DFT results

When NiCo$_3$Si$_8$ in I4/mmm (+1.5% equibiaxial strain in (001)) is calculated with DFT (PBE), the DOS near E$_F$ (about ±0.4 eV) is 0.268 states/eV per atom, the total energy per atom referenced to zero strain is 3.563 meV atom⁻¹ and the mean in-plane normal stress in the tension-positive convention is 3.004 GPa.
We ran DFT (PBE) on PdCo$_2$IrSi$_8$ in P4/mmm and found that its DOS near E$_F$ (about ±0.4 eV) is 0.283 states/eV per atom.
We ran DFT (PBEsol) on VW3Si8 in Immm (remark: doubtful: the average over energy may be far from the value at the Fermi level itself, and can even change the other way) and found that its DOS near E$_F$ (about ±0.4 eV) is 0.246 states/eV per atom.
When Hf2WMo3N6 in P3m1 (-2.25% biaxial strain in the (0001) plane, other dimensions held) is calculated with optB88-vdW, the DOS near E$_F$ (about ±0.4 eV) is 0.336 states/eV per atom.
We ran DFT (r2SCAN) on RuPbO$_3$ in I4/mcm and found that its DOS near E$_F$ (about ±0.4 eV) is 0.374 states/eV per atom, its DOS spin polarization near E$_F$ is -57.05 % and its largest single-site spin moment (m$_{max}$) is 1.347 Bohr magnetons.
We ran DFT (PBE) on Nb2RuCo in P4/mmm and found that its DOS near E$_F$ (about ±0.4 eV) is 0.955 states/eV per atom and its largest single-site spin moment (m$_{max}$) is 1.328 Bohr magnetons.
In the lab, unstrained FePt (chemically ordered) shows an ordered moment of 2.8 μB (for Fe, neutron diffraction). We ran DFT (r2SCAN) on FePt in R$\bar{3}$m (-3% equibiaxial strain in (0001)) (remark: not the ground state) and found that its DOS near E$_F$ (about ±0.4 eV) is 0.816 states/eV per atom and its largest single-site spin moment (m$_{max}$) is 2.912 Bohr magnetons.
We ran PBE+D3(BJ) on Re2S3Te in #44 and found that its DOS near E$_F$ (about ±0.4 eV) is 0.449 states/eV per atom.
We ran rev-vdW-DF2 on Sn2GeSi in Pm and found that its DOS near E$_F$ (about ±0.4 eV) is 0.096 states/eV per atom.
When Mo$_3$W$_2$NbC$_6$ in P3m1 is calculated with DFT (PBEsol), the DOS near E$_F$ (about ±0.4 eV) is 0.283 states/eV per atom.
We ran WC on ordered Hf$_{0.5}$Ti$_{1.5}$VN$_3$ in Pmm2 and found that its DOS near E$_F$ (about ±0.4 eV) is 0.558 states/eV per atom.
We ran r2SCAN+rVV10 on Sn$_4$Na$_9$ in Cmcm and found that its DOS near E$_F$ (about ±0.4 eV) is 0.274 states/eV per atom.